Formula & System & Theory & Remark & Result \\
\hline
amorphous Ga-Zn-O with Ga:Zn = 2:1 & Ga atom (neighbours O at 1.83, 1.84 and 1.91 Å; H at 1.64 Å; nearest metal Zn at 3.16 Å; 1.64 Å from the defect) at interstitial H (charge -1; as H on metal; nearest metals Ga at 1.6 Å, Zn at 1.8 Å, Zn at 3.0 Å, Ga at 3.4 Å and Ga at 3.4 Å) & LAK on r2SCAN geometries & such values missed their lab check; a learned potential made the glass; usually not the lowest form at this charge & C_Q (e²qQ/h) of ⁷¹Ga 17.2 MHz; EFG asymmetry parameter η 0.43 \\
ZrO2 (polar orthorhombic, No. 29) doped with Sc on 3.12% of cation sites and H on 1.56% of anion sites & unstressed, one Zr31ScO63H special quasi-random structure, single-domain, long axis labelled 1, positive 3 along the polarization relative to the fluorite parent phase & r2SCAN+rVV10 & not checked against measurements & stiffness matrix element C44 86 GPa; stiffness matrix element C55 89 GPa; stiffness matrix element C66 123 GPa \\
Ta segregated at the Σ7 (321)[-111] symmetric tilt grain boundary in fcc Rh & ground-state solute position, one solute per 0.81 nm² of boundary & r2SCAN & - & closest Ta-Rh separation at the solute atom 2.63 Å; Bader charge on the Ta solute atom 1.62 e; Voronoi volume of the Ta solute 14.8 Å3 \\
tetragonal (P42/nmc) Hf0.5Zr0.5O2 with Al on 6.25% of the cation sites, Ti on 3.12% of the cation sites and compensating vacancies on 1.56% of the O sites & stress-free, one quasi-random Zr15Hf14Al2TiO63 cell & r2SCAN+rVV10 & the tetragonal cell is distorted, and is tetragonal only on average & effective coordination number of Ti 5.2; average length of bonds to Ti 1.931 Å; effective coordination number of O 3.2; average length of bonds to O 2.100 Å \\